Computed values

We ran transition-state theory on r2SCAN+rVV10 on the reaction O-H* + RuO4 → O-RuO3(OH)* at a full inhibitor layer of butyl(dimethylamino)dimethylsilane (bound by SiMe2(nBu)(NMe2) + H* → SiC6H15* + C2H7N; 2.1 per nm²) on amorphous SiO2 with 4.1×10¹⁴ OH/cm² (10 Pa gas pressure, 1.45 nm² cell) (remark: not checked against measurements; one patch of a glass that a learned potential made; the product can fall back, so it assumes a further step that takes 1 s; the slab has a lower form; with estimated vibrations) and found that its log10 of the net rate per site in s⁻¹, ignoring competing reactions (150 °C) is -22.1, its log10 of the net rate per site in s⁻¹, ignoring competing reactions (250 °C) is -20.2 and its log10 of the net rate per site in s⁻¹, ignoring competing reactions (350 °C) is -18.9.